(10-10) Hf2ZrCN2 surface (P-3m1, #164), film thickness 8.4 Å / r2SCAN+rVV10 / work function 4.0 eV
CuPt (P4/mmm, #123) / PBEsol / density 16.18 g/cm³ / mean distance to the nearest neighbour 2.626 Å / mean distance from Cu to its 12 nearest neighbours 2.661 Å / mean distance from Pt to its 12 nearest neighbours 2.661 Å; vs measured: CuPt (hongshiite, R-3m): density 15.75 g/cm³
HgZnSSe (R3m) / LDA / lowest optical phonon at the zone centre (negative if imaginary) 31.33 cm⁻¹
rock-salt NbC (Fm-3m), (001) surface, 9.0 Å film / PET-OMat-S (machine-learned potential) / surface energy 1.1 J/m2; vs measured: NbC (Fm-3m): mean surface energy 2.35 J/m²
NbSSe (P63mc, #186), nanosheet, number of layers: 1 / LDA / density of states within about 0.2 eV of the Fermi level 0.912 states/eV per atom
ordered Ge0.25Si0.75C (P3m1, #156), neutral C vacancy (V(C)) (site 4 of 4), supercell of 32 atoms / PBEsol / calculated gap between filled and empty levels 0.000 eV
ZrTiSe3Te (Pm) / r2SCAN+D3(BJ) / calculated band gap 0.0 eV
BaCu2As2 (I4/mmm, #139), Ag-on-Cu substitution (Ag(Cu)), substitution level 1/10 / PBEsol / density of states within about 0.4 eV of the Fermi level 0.416 states/eV per atom
Ag2O3 (Fdd2, #43), neutral O vacancy (V(O)) (2-fold site), supercell of 30 atoms / HSE06@PBE / calculated widest gap near the Fermi level 0.995 eV / calculated gap between filled and empty levels 0.995 eV
zincblende GaP / PBEsol / hole mass (harmonic mean over directions) 0.206 m_e; vs measured: hole mass 0.6 m_e (weighted average)
CdMnSSe (R3m), (11-20) surface, 7.6 Å film / LDA (remark: not the ground state) / work function 4.6 eV
ordered In0.5Ga1.5O3 (R3, #146) / PET-MAD-S 1.6+D3(BJ) (machine-learned potential) / volume 10 Å³/atom
matlockite-type BiOI, nanosheet, 2-layer-thick film / r2SCAN+D3(BJ) / cleavage energy 0.3 J/m2
(11-20) B2NP surface (R3m, #160), film thickness 7.3 Å / HSE06 / ionization energy 5.5 eV
TaSe2 (P63/mmc, #194), nanosheet, 2-layer-thick film / PBE+D3(BJ) / mean distance to the nearest neighbour 2.596 Å / height between the outermost atoms 9.723 Å / mean spacing of the layers 6.357 Å
Cu2InGaW4O16 (C2) / r²SCAN (remark: doubtful) / mean electron mass 2.03 m_e